Calculated properties

RPBE gives one ruthenium adatom on a 1×1 commensurate niobium overlayer two atomic layers thick on Mo(110) (remark: not checked against measurements; the added element's arrangement is assumed) an Ed (hopping, easiest direction) of 0.411 eV.

GGA-PBEsol gives a single W adatom on one layer of pseudomorphic Ag on W(110) (remark: not checked against measurements; the clean slab's structure differs between functionals; the added element's arrangement is assumed) an Ed (hopping, easiest direction) of 0.403 eV and an activation barrier for atomic exchange between the adatom and the surface layer of 0.728 eV.

GGA-PBEsol gives a single Ta adatom on Cu(110) (remark: the same calculation in r2SCAN+rVV10 missed its lab check on barriers; the adatom is metastable, as it's lower once it enters or rearranges the surface) an Ed (hopping, easiest direction) of 0.066 eV, a hopping barrier in the direction with the second-lowest diffusion barrier of 2.414 eV and an activation barrier for atomic exchange between the adatom and the surface layer of 0.066 eV.

RPBE predicts that a single Cu adatom on one layer of pseudomorphic Mo on Ru(0001) (remark: not checked against measurements; the added element's arrangement is assumed) has an Ed (hopping, easiest direction) of 0.078 eV.

RPBE predicts that one ruthenium adatom on a 1×1 commensurate nickel overlayer two atomic layers thick on Co(0001) (remark: not checked against measurements; the added element's arrangement is assumed) has an Ed (hopping, easiest direction) of 0.083 eV.

RPBE gives an isolated Cu adatom on Ta(110) with 25% Mg in the top layer (remark: not checked against measurements; the added element's arrangement is assumed) an Ed (hopping, easiest direction) of 0.681 eV.

RPBE predicts that a silver adatom on aluminum (111) (remark: the same calculation in r2SCAN+rVV10 missed its lab check on barriers) has an Ed (hopping, easiest direction) of 0.075 eV.